Calculated properties

When the gas-phase abstraction Ir(EtCp)(cod) + CH3 → Ir(cyclo[CH2CH2CHCHCH2CHCHCH])(EtCp) + CH4 (cod: 1,5-cyclooctadiene) is calculated with PBE0-D3(BJ)//ωB97X-D3(BJ) (remark: the same calculation in ωB97M-V missed its lab check on transition metals' reaction enthalpies), the heat of reaction ΔH at 298 K is -58.6 kJ/mol.

When the gas-phase reaction GeH3(NEt2) → GeH4 + EtN=CHMe is calculated with r²SCAN-D4//PBE0-D3(BJ) (remark: not checked against measurements), the heat of reaction at 298 K (ΔH, negative if exothermic) is 60.6 kJ/mol.

When the gas-phase reaction AlEt2Cl + NH3 → AlEt2(NH2) + HCl is calculated with CCSD(T)//PBE0-D3(BJ) (remark: not checked against measurements), the heat of reaction at 298 K (ΔH, negative if exothermic) is 71.2 kJ/mol.

We ran ωB97M(2)//PBE0-D3(BJ) on the gas-phase reaction GeCl3(O2CH) → GeHCl3 + CO2 (remark: not checked against measurements) and found that its heat of reaction at 298 K (ΔH, negative if exothermic) is -2.2 kJ/mol.

When the bimolecular gas-phase addition step SiH₄ + MoO₂Br₂ → Mo(SiH₃O)(OH)Br₂ is calculated with r²SCAN-D4//ωB97X-D3(BJ) (remark: not checked against measurements), the heat of reaction ΔH at 298 K is -34.3 kJ/mol.

We ran r²SCAN-D4//PBE0-D3(BJ) on the gas-phase reaction InMe2(OiPr) + H2O → InMe2(OH) + iPrOH (remark: not checked against measurements) and found that its heat of reaction at 298 K (ΔH, negative if exothermic) is 1.9 kJ/mol.

When the gas-phase reaction ZnH(NEtMe) → ZnH2 + MeN=CHMe is calculated with CCSD(T)//PBE0-D3(BJ) (remark: not checked against measurements), the heat of reaction at 298 K (ΔH, negative if exothermic) is 103.4 kJ/mol.

We ran ωB97M(2)//PBE0-D3(BJ) on the gas-phase reaction V(NEtMe)4 + H2O → V(NEtMe)3(OH) + HNEtMe (remark: not checked against measurements) and found that its heat of reaction at 298 K (ΔH, negative if exothermic) is -25.7 kJ/mol.